First-principles data

| compound | system | method | remark | result |
|---|---|---|---|---|
| amorphous GeSe2 | one CO2 molecule, at one cell's lowest site, centred 1.73 Å from the nearest atom of the undisturbed glass, closest contact O to Se 3.04 Å, at rest | r²SCAN+rVV10 | a learned potential made the glass; counted from a lower form of the glass | rigid-host harmonic frequency ω of guest mode 7 (in descending order of frequency) 90 cm^-1; rigid-host harmonic frequency ω of guest mode 8 (in descending order of frequency) 60 cm^-1; rigid-host harmonic frequency ω of guest mode 9 (in descending order of frequency) 50 cm^-1 |
| amorphous SnO$_{2}$ network | one N2 molecule, at one cell's bottleneck, in a ring of 6 Sn and 6 O atoms, centred 1.28 Å from the nearest atom of the undisturbed glass, closest contact N to O 2.17 Å, at the transition state | r²SCAN+rVV10 | a learned potential made the glass; bonds of the glass change; for the intact gas, which may also react with the glass; a lower path may be missing | harmonic vibrational frequency of the guest's highest mode with the glass atoms frozen 2360 cm^-1; harmonic vibrational frequency of the guest's 2nd highest mode with the glass atoms frozen 430 cm^-1; 3rd highest harmonic eigenfrequency of the guest with the glass immobilised 370 cm^-1; rigid-host harmonic frequency ω of guest mode 4 (in descending order of frequency) 350 cm^-1; rigid-host harmonic frequency ω of guest mode 5 (in descending order of frequency) 250 cm^-1 |
| amorphous GeS$_{2}$ network | one H2O molecule, at one cell's lowest site, centred 2.37 Å from the nearest atom of the undisturbed glass, closest contact O to Ge 2.00 Å, at rest | r²SCAN+rVV10 | a learned potential made the glass; bonds of the glass change | rigid-host harmonic frequency ω of guest mode 7 (in descending order of frequency) 380 cm^-1; rigid-host harmonic frequency ω of guest mode 8 (in descending order of frequency) 250 cm^-1; rigid-host harmonic frequency ω of guest mode 9 (in descending order of frequency) 190 cm^-1 |
| Si$_{52}$N$_{56}$H$_{16}$ model of Si-rich a-SiN:H with 13% hydrogen content | one N2 molecule, at one cell's bottleneck, in a ring of 6 Si and 3 N atoms, centred 1.44 Å from the nearest atom of the undisturbed glass, closest contact N to N 2.18 Å, at the transition state | r²SCAN+rVV10 | the glass is a bond-switching model; for the intact gas, which may also react with the glass; the gas is partly an ion, which semilocal DFT favours | harmonic vibrational frequency of the guest's highest mode with the glass atoms frozen 2160 cm^-1; harmonic vibrational frequency of the guest's 2nd highest mode with the glass atoms frozen 420 cm^-1; 3rd highest harmonic eigenfrequency of the guest with the glass immobilised 370 cm^-1; rigid-host harmonic frequency ω of guest mode 4 (in descending order of frequency) 310 cm^-1; rigid-host harmonic frequency ω of guest mode 5 (in descending order of frequency) 260 cm^-1 |
| amorphous MgSiO$_{3}$ network | one H2O molecule, at one cell's bottleneck, in a ring of 1 Mg, 5 Si and 6 O atoms, centred 1.23 Å from the nearest atom of the undisturbed glass, closest contact H to O 1.51 Å, at the transition state | r²SCAN+rVV10 | a learned potential made the glass; bonds of the glass change; for the intact gas, which may also react with the glass; one of the path's saddles is unconfirmed, so the barrier may be too low; a lower path may be missing | harmonic vibrational frequency of the guest's highest mode with the glass atoms frozen 3500 cm^-1; harmonic vibrational frequency of the guest's 2nd highest mode with the glass atoms frozen 2810 cm^-1; 3rd highest harmonic eigenfrequency of the guest with the glass immobilised 1550 cm^-1; rigid-host harmonic frequency ω of guest mode 4 (in descending order of frequency) 1050 cm^-1; rigid-host harmonic frequency ω of guest mode 5 (in descending order of frequency) 980 cm^-1; rigid-host harmonic frequency ω of guest mode 6 (in descending order of frequency) 500 cm^-1 |
| amorphous TiSi2O6 | one CH4 molecule, at one cell's lowest site, centred 3.04 Å from the nearest atom of the undisturbed glass, closest contact H to O 2.56 Å, at rest | r²SCAN+rVV10 | a learned potential made the glass | rigid-host harmonic frequency ω of guest mode 13 (in descending order of frequency) 140 cm^-1; rigid-host harmonic frequency ω of guest mode 14 (in descending order of frequency) 120 cm^-1; rigid-host harmonic frequency ω of guest mode 15 (in descending order of frequency) 90 cm^-1 |
| amorphous Y$_{2}$O$_{3}$ network | one triplet O2 molecule, at one cell's bottleneck, centred 1.6 Å from the nearest atom of the undisturbed glass, closest contact O to O 2.18 Å, at the transition state | r²SCAN+rVV10 | a learned potential made the glass; bonds of the glass change; the search can miss sites where the gas takes an electron or reacts; for the intact gas, which may also react with the glass; the gas reacts beyond the saddle; counted from a lower form of the glass; the gas is partly an ion, which semilocal DFT favours; some of the gas's spin passes to the glass; one of the path's saddles is unconfirmed, so the barrier may be too low; a lower path may be missing | harmonic vibrational frequency of the guest's highest mode with the glass atoms frozen 1190 cm^-1; harmonic vibrational frequency of the guest's 2nd highest mode with the glass atoms frozen 400 cm^-1; 3rd highest harmonic eigenfrequency of the guest with the glass immobilised 380 cm^-1; rigid-host harmonic frequency ω of guest mode 4 (in descending order of frequency) 300 cm^-1; rigid-host harmonic frequency ω of guest mode 5 (in descending order of frequency) 280 cm^-1 |
| amorphous SiBCN (hydrogen content 8 at.%, cell composition Si$_{28}$B$_{24}$N$_{54}$C$_{8}$H$_{10}$) | one NO molecule, at one cell's bottleneck, in a ring of 8 Si, 3 B and 11 N atoms, centred 1.95 Å from the nearest atom of the undisturbed glass, closest contact O to H 2.00 Å, at the transition state | r²SCAN+rVV10 | the glass is a bond-switching model; the search can miss sites where the gas takes an electron or reacts; for the intact gas, which may also react with the glass | harmonic vibrational frequency of the guest's highest mode with the glass atoms frozen 1880 cm^-1; harmonic vibrational frequency of the guest's 2nd highest mode with the glass atoms frozen 350 cm^-1; 3rd highest harmonic eigenfrequency of the guest with the glass immobilised 230 cm^-1; rigid-host harmonic frequency ω of guest mode 4 (in descending order of frequency) 200 cm^-1; rigid-host harmonic frequency ω of guest mode 5 (in descending order of frequency) 160 cm^-1 |